r2SCAN on HSE06 geometries predicts that the Oᵢ–Si_Ga complex in InGaZnO₄ (indium gallium zinc oxide) (P2/m) (Ga and Zn ordered in rows, charge 0, spin 1/2, about C1 symmetry) (remark: this charge is never the stable one) has a sum of Ga atomic spin populations of 0.00 electrons, a sum of In atomic spin populations of 0.00 electrons, a sum of O atomic spin populations of 1.00 electrons, a sum of Si atomic spin populations of -0.01 electrons and a sum of Zn atomic spin populations of 0.01 electrons.
PBEsol on HSE06 geometries predicts that the V_Ga defect in monoclinic Ga₂O₃ (charge -2, spin 1/2, on the Ga site with 4 O at a mean 1.84 Å, about Cs symmetry) (remark: the state is in doubt) has a sum of Ga atomic spin populations of -0.02 electrons and a sum of O atomic spin populations of 1.02 electrons.
HSE06 predicts that the Hᵢ–V_Ga complex in GaN (gallium nitride) (charge +1, spin 3/2, about Cs symmetry) (remark: a state with opposed spins is lower; the ground state is unsure) has a sum of Ga atomic spin populations of -0.03 electrons, a sum of H atomic spin populations of 0.04 electrons and a sum of N atomic spin populations of 2.99 electrons.